DFT results

MgZn2V3O8 (space group C2/m) | r2SCAN+U | second-order elastic constant C11 275 GPa | second-order elastic constant C12 131 GPa | second-order elastic constant C13 112 GPa | second-order elastic constant C22 277 GPa | second-order elastic constant C23 129 GPa | second-order elastic constant C33 313 GPa
LiAcO(TeO3) (space group No. 11) | HSE | calculated band gap 4.0 eV
BaCoAl4 (space group Pmma) | r²SCAN | cell volume per atom 21 Å³ per atom
Ti3Ir5 (space group No. 65) | r²SCAN | formation energy -0.9 eV/atom
CsCoNpS3 (space group No. 63) | r2SCAN+rVV10 | 5p-projected electron count per Cs site in the occupied bands 6.0 | DOS-weighted average of E − E_VBM over occupied Cs 5p states -8.94 eV | 3d-projected electron count per Co site in the occupied bands 7.6 | DOS-weighted average of E − E_VBM over occupied Co 3d states -2.23 eV | 6d-projected electron count per Np site in the occupied bands 2.4 | 5f-projected electron count per Np site in the occupied bands 4.0
AgMn2GeTe4 (space group No. 121) | HSE | calculated band gap 0.1 eV
Sc2MnNi3 (space group P63/mmc) | r²SCAN | bulk modulus B 129 GPa
CaLa2Ag2Al7 (space group R-3m) | r²SCAN | cell volume per atom 21 Å³ per atom
SrLaNi2Ge4 (space group No. 38) | r²SCAN | lightness (L*) 72 | CIE 1976 a* coordinate 0.00 | CIELAB b* 4 | C* value in CIELAB color space 4
C13H14CuN2O6 (space group No. 2) | r2SCAN+rVV10 | electron DOS effective mass 9.9 m_e | electron effective density of states (Nc) at 300 K 7.8e+20 cm⁻³ | energy separation to the next conduction band of the same spin 0.03 eV | DOS effective mass m*_DOS (holes) 16 m_e | effective density of states in the valence band at 300 K 1.7e+21 cm⁻³ | ΔE to next VB (same spin) 0.15 eV
ZrNiAs (space group No. 194) | r²SCAN | DOS at the Fermi level 0.68 per eV per atom
MnTaSe4 (space group P2/m) | HSE | calculated single-spin-channel band gap 0.34 eV
Zr2ON2 (space group No. 1) | r²SCAN | electron effective mass 0.68 m_e
MgPuBr6 (space group No. 162) | HSE | calculated band gap 2.0 eV
Ba2Pd2Zn (space group No. 71) | r²SCAN | mean Bader basin volume V_Bader of Ba 28.3 Å3 | mean Bader basin volume V_Bader of Pd 27.3 Å3 | mean Bader basin volume V_Bader of Zn 22.1 Å3
Ba2In (space group Pnma) | r²SCAN | magnetic polarization J 0.044 T | spin polarisation at the Fermi level -17 %
CrPd9Sb2 (space group No. 123) | r²SCAN | 3d-projected electron count per Cr site in the occupied bands 4.8 | band center ε_3d − EF of occupied Cr states -1.53 eV | 4d-projected electron count per Pd site in the occupied bands 9.4 | band center ε_4d − EF of occupied Pd states -2.85 eV | 5s-projected electron count per Sb site in the occupied bands 1.6 | band center ε_5s − EF of occupied Sb states -9.93 eV
Tl2AuF8 (space group No. 12) | r2SCAN shifted to the HSE06 gap | long-wavelength index of refraction 1.82 | clamped-ion dielectric permittivity ε(∞) 3.32 | n(589 nm) 1.91 | zero-frequency electronic birefringence Δn(0) 0.170 | refractive-index anisotropy at 589 nm 0.241 | absorption threshold for vertical transitions at α = 1 μm⁻¹ 1.79 eV
Ti8MnGa2 (space group No. 71) | r²SCAN | shear modulus μ 64.7 GPa | Young's modulus 162 GPa | Poisson coefficient 0.25 | ρ_calc 5.38 g/cm^3 | bulk modulus B 106 GPa | universal anisotropy factor AU 0.09
Cs2RbMn2Br7 (space group No. 139) | r2SCAN+U+rVV10 | Bader partial charge averaged over Cs sites 0.85 e | Bader partial charge averaged over Rb sites 0.87 e | Bader partial charge averaged over Mn sites 1.36 e | Bader partial charge averaged over Br sites -0.76 e
BaCaPdSi3 (space group No. 69) | r²SCAN | mean Bader basin volume V_Bader of Ba 25.4 Å3 | mean Bader basin volume V_Bader of Ca 15.2 Å3 | mean Bader basin volume V_Bader of Pd 25.9 Å3 | mean Bader basin volume V_Bader of Si 24.6 Å3
Yb2Pd3Ga9 (space group No. 15) | r²SCAN | avg. Im ε_inter for λ from 800 to 2500 nm 42
SrCe2Se2F4 (space group No. 139) | r²SCAN | Vzz(F) -2.24 ×10²¹ V/m² | EFG asymmetry parameter η at the F site 0.68
CsRbBeI4 (space group P21/m) | r2SCAN+rVV10 | calculated minimum direct band gap with spin-orbit coupling 4.38 eV
Rb2Li2NpTe4 (space group C2/m) | r2SCAN+rVV10 | closest Li–Te contact distance 2.75 Å | closest Np–Te contact distance 3.05 Å | closest Rb–Te contact distance 3.69 Å
ScRhAl (space group No. 62) | r²SCAN | cell volume per atom 17 Å³ per atom
MgIr2Ga (space group No. 225) | r²SCAN | mean Bader basin volume V_Bader of Mg 4.5 Å3 | mean Bader basin volume V_Bader of Ir 20.6 Å3 | mean Bader basin volume V_Bader of Ga 10.4 Å3
CaPtAl (space group No. 62) | r²SCAN | product of resistivity and electron mean free path along the least favourable axis 35.3 ×10⁻¹⁶ Ω m²
ScZrIrPt (space group No. 216), iridium-193 Mössbauer spectra | r²SCAN | chemical isomer shift of Ir relative to iridium metal 1.82 mm/s | iridium quadrupole splitting Δ 0.00 mm/s
La2Pd4CuGa3 (space group No. 115) | r²SCAN | closest Pd–Ga contact distance 2.50 Å | closest Pd–Cu contact distance 2.55 Å | closest La–Pd contact distance 3.30 Å
AgGa3Al12 (space group No. 123) | r²SCAN | width of the hyperbolic frequency range 0.00 eV | avg. Im ε_inter for λ from 800 to 2500 nm 97
YAu6Zn6 (space group No. 71) | r²SCAN | Vzz(Y) -1.42 ×10²¹ V/m² | EFG asymmetry parameter η at the Y site 0.39